rhombohedral TiZr6N7 (space group R-3m), (0001) biaxial strain, ε = +1% / DFT (LDA) / unit-cell edge length a: 3.205 angstrom / unit-cell parameter c: 53.81 angstrom / density: 7.212 g/cm3 / mean nearest-neighbour (NN) spacing: 2.244 angstrom / minimum first-shell distance around N: 2.176 angstrom / first-shell N bond distance (max.): 2.271 angstrom
rhombohedral MoTa4C5 (space group R-3m), (10-10) biaxial strain, ε = -0.75% / DFT (PBEsol) / unit-cell edge length a: 3.133 angstrom / unit-cell parameter c: 37.90 angstrom / density: 13.69 g/cm3 / mean nearest-neighbour (NN) spacing: 2.195 angstrom / minimum first-shell distance around Ta: 2.193 angstrom / first-shell Ta bond distance (max.): 2.222 angstrom
monoclinic FeNaO2 (space group C2/m), (001) biaxial strain, ε = -1.5% / DFT (PBE) / unit-cell edge length a: 5.293 angstrom / b-axis lattice constant: 2.967 angstrom / unit-cell parameter c: 5.695 angstrom / density: 4.333 g/cm3 / mean nearest-neighbour (NN) spacing: 2.114 angstrom / minimum first-shell distance around O: 2.028 angstrom; vs observed: unstrained FeNaO2 (phase not stated): density 4.05 g/cm³
monoclinic MnMg3O4 (space group C2/m), +0.75% strain applied along the [001] axis / DFT (PBEsol) / unit-cell edge length a: 10.02 angstrom / b-axis lattice constant: 2.993 angstrom / unit-cell parameter c: 5.272 angstrom / density: 4.096 g/cm3 / mean nearest-neighbour (NN) spacing: 2.112 angstrom / minimum first-shell distance around Mg: 2.090 angstrom
monoclinic CoTiGd3 (space group C2/m) / PBE+U / unit-cell edge length a: 14.02 angstrom / b-axis lattice constant: 3.708 angstrom / unit-cell parameter c: 10.46 angstrom / lattice parameter β (conventional cell): 111.2 degrees
tetragonal MnZn2Tb2O7 (space group P-42_1m) / PBE+U / unit-cell edge length a: 7.635 angstrom / unit-cell parameter c: 5.410 angstrom
trigonal ordered Sn0.2Si0.8C (space group P3m1), +2% strain applied along the [0001] axis / DFT (PBEsol) / unit-cell edge length a: 3.168 angstrom / unit-cell parameter c: 13.33 angstrom / density: 4.172 g/cm3 / mean nearest-neighbour (NN) spacing: 1.924 angstrom / minimum first-shell distance around C: 1.866 angstrom / first-shell C bond distance (max.): 2.061 angstrom
orthorhombic Co10LaNd (space group Pmmm) / DFT (PBE) / unit-cell edge length a: 3.963 angstrom / b-axis lattice constant: 4.972 angstrom / unit-cell parameter c: 8.691 angstrom / density: 8.460 g/cm3 / mean nearest-neighbour (NN) spacing: 2.505 angstrom / minimum first-shell distance around La: 2.915 angstrom
rhombohedral ordered Sn0.5Ge0.1Si0.4 (space group R3m), (11-20) biaxial strain, ε = -2% / DFT (PBEsol) / unit-cell edge length a: 4.172 angstrom / unit-cell parameter c: 51.72 angstrom / density: 4.881 g/cm3 / mean nearest-neighbour (NN) spacing: 2.523 angstrom / minimum first-shell distance around Ge: 2.391 angstrom / first-shell Ge bond distance (max.): 2.521 angstrom
trigonal Cr3LuLiO8 (space group P3m1) / PBE+U / unit-cell edge length a: 5.817 angstrom / unit-cell parameter c: 4.879 angstrom
hexagonal Mo3TaS8 (space group P-6m2), +1.5% strain applied along the [0001] axis / r2SCAN+D3(BJ) / unit-cell edge length a: 3.208 angstrom / unit-cell parameter c: 24.95 angstrom / density: 5.418 g/cm3 / mean nearest-neighbour (NN) spacing: 2.418 angstrom / minimum first-shell distance around S: 2.410 angstrom / first-shell S bond distance (max.): 2.440 angstrom
Mo4S5Se3 (space group Pm), -0.8% biaxial strain in the (001) plane / PBE+D3(BJ) / unit-cell edge length a: 5.485 angstrom / b-axis lattice constant: 3.171 angstrom / unit-cell parameter c: 12.40 angstrom / density: 6.014 g/cm3 / mean nearest-neighbour (NN) spacing: 2.423 angstrom / minimum first-shell distance around Se: 2.514 angstrom
orthorhombic PdPtFe2 (space group Cmmm) / DFT (PBEsol) / unit-cell edge length a: 5.364 angstrom / b-axis lattice constant: 7.445 angstrom / unit-cell parameter c: 2.680 angstrom / density: 12.82 g/cm3 / mean nearest-neighbour (NN) spacing: 2.657 angstrom / minimum first-shell distance around Fe: 2.657 angstrom
trigonal AlGa2N3 (space group P-3m1), pressure: 3 GPa / DFT (PBE) / unit-cell edge length a: 2.961 angstrom / unit-cell parameter c: 7.260 angstrom / density: 6.279 g/cm3 / mean nearest-neighbour (NN) spacing: 2.082 angstrom / Ga-site bond length averaged over the 6 nearest neighbours: 2.115 angstrom
BaSrZr2O6 (space group Cmcm), +0.8% biaxial strain in the (001) plane / DFT (r2SCAN) / unit-cell edge length a: 8.369 angstrom / b-axis lattice constant: 8.433 angstrom / unit-cell parameter c: 8.266 angstrom / density: 5.731 g/cm3 / mean nearest-neighbour (NN) spacing: 2.231 angstrom / minimum first-shell distance around O: 2.096 angstrom
InAl2As3 (space group P3m1), -2% biaxial strain in the (0001) plane / DFT (r2SCAN) / unit-cell edge length a: 4.030 angstrom / unit-cell parameter c: 10.20 angstrom / density: 4.555 g/cm3 / mean nearest-neighbour (NN) spacing: 2.468 angstrom / minimum first-shell distance around In: 2.557 angstrom / first-shell In bond distance (max.): 2.631 angstrom